Calculated properties

According to optB88-vdW//rev-vdW-DF2, the loss of one H atom from adsorbed CH2C(C)CH2 to the Ru(10-11) surface, leaving CH2C(C)CH* and H* (remark: the same calculation in rev-vdW-DF2 missed its lab check) has an energy barrier for the surface reaction from the adsorbed initial state of 0.66 eV.

At the optB88-vdW//rev-vdW-DF2 level, breakdown of Mo(C6H6)2* into Mo(C6H6)* and C6H6* on an Mo(110) surface carrying a preadsorbed H layer of 11.4 atoms per nm² (supercell area of 1.75 nm²) (remark: the same calculation in rev-vdW-DF2 missed its lab check on clean surfaces' barriers; DFT didn't follow the whole path) shows an energy barrier for the surface reaction from the adsorbed initial state of 1.08 eV.